First-principles data

DFT-HSE06 run on Au2SnSb (R-3m), (11-20) surface, 4.1 Å film finished: work function = 4.29 eV
MACE-MPA-0 (machine-learned potential) run on epsilon-FeSi (P213), (001) surface, 6.6 Å film finished: surface energy = 2.13 J/m2
DFT (LDA) run on BaPbSr2Hf2S8 (Amm2) (remark: doubtful: it includes the strain energy of another functional's geometry) finished: energy of mixing from BaSrHfS4 and PbSrHfS4 in the Cmmm structure = -1.476 meV/atom
DFT-r2SCAN run on NbCoGe (Pnma), (001) surface, 3.5 Å film finished: mean distance to the nearest neighbour = 2.382 Å, distance between the film's outermost nuclei = 2.333 Å, shortest distance between two atoms = 2.268 Å
DFT-PBEsol run on HfAu2Al (10-10) (P63/mmc), 11.4 Å thick film (remark: doubtful) finished: density of states within about 0.2 eV of the Fermi level = 0.502 states/eV per atom
DFT (LDA) run on MnFeAl12 (Amm2), neutral H interstitial (H_i), simulation box of 28 atoms finished: density of states within about 0.4 eV of the Fermi level = 0.316 states/eV per atom
HISS+SOC run on La2CrO6 (C2/c), (001) surface, 4.0 Å film finished: electron affinity = 2.28 eV
DFT-PBEsol run on Sr2CdO3 (Imm2), neutral Cd vacancy defect (VCd), relative to the pure elements, supercell of 30 atoms finished: formation energy = 3.46 eV
PET-OMAD-S+D3(BJ) (machine-learned potential) run on Cd4SeTe3 (Amm2) finished: volume = 31.5 Å³/atom
PET-OMAD-S (machine-learned potential) run on Sn4GeSi9 (Cm), neutral Si vacancy defect (VSi) (site 8 of 9), relative to the pure elements, supercell of 42 atoms (remark: doubtful: a label or description may not fit the structure that was computed) finished: formation energy = 1.20 eV
DFT-r2SCAN run on SnSi9 (I-4), Ga substituting for Sn, 1 in 4 (remark: doubtful) finished: substitution energy = 0.13 eV
DFT (LDA) run on VNi2Al (P4/mmm), neutral vanadium-on-Ni antisite, simulation box of 32 atoms finished: density of states within about 0.4 eV of the Fermi level = 0.876 states/eV per atom
DFT-r2SCAN run on Mg2Ga (R32) finished: lattice constant a = 5.348 Å, lattice constant c = 14.60 Å
DFT-PBEsol run on SmTlTe2 (R-3m) finished: volume = 34.0 Å³/atom
DFT-PBEsol run on Co3IrPt4Si4 (I-42m) finished: formation energy = -0.57 eV/atom
DFT-HSE06 run on Cd3ZnTe4 (Pm), neutral Te vacancy (site 3 of 4), 32-atom cell finished: computed widest gap near the Fermi level = 1.898 eV, computed gap between filled and empty levels = 1.898 eV
r2SCAN+SOC run on La8Ge5As (I-4), neutral La vacancy (site 1 of 2), 28-atom cell, from the pure elements (remark: doubtful: it includes the strain energy of another functional's geometry) finished: formation energy = 2.76 eV
DFT-r2SCAN run on Ag2Cu3Al5 (Cm) finished: lattice constant a = 12.38 Å, lattice constant b = 4.142 Å, lattice constant c = 7.220 Å, β of the conventional cell = 124.9 °
DFT-r2SCAN run on GeSiCSn (Pm) finished: lattice constant a = 6.065 Å, lattice constant b = 3.654 Å, lattice constant c = 6.536 Å
DFT-HSE06 run on Fe3Co2Pd (1 1 0) (P4/mmm), 3.8 Å thick film (remark: doubtful: it includes the strain energy of another functional's geometry) finished: surface energy = 2.10 J/m2
DFT-PBEsol run on copper aluminate (Fd-3m), Ag substitutional on Cu (AgCu), 1 of 4 replaced finished: lattice constant a = 8.153 Å, mean distance from the doped site to its 4 nearest neighbours = 2.088 Å, change in volume per atom = 2.757 %
DFT-PBEsol run on Y2Pt4InGa (P-3m1) finished: bulk modulus = 142 GPa
DFT-r2SCAN run on RbK2Cl3 (0 1 0) (Immm), 12.7 Å thick film finished: ionization potential = 6.42 eV
DFT-PBEsol run on Cd6SSe4Te (C2), (100) surface, 12.9 Å film finished: ionization potential = 5.64 eV